Within r²SCAN+rVV10, Cs3Tl2Br7 in I4/mmm is found to have an ε′(633 nm) of 3.6 and an absorptive part ε2 of the complex permittivity for 633 nm light of 0.65.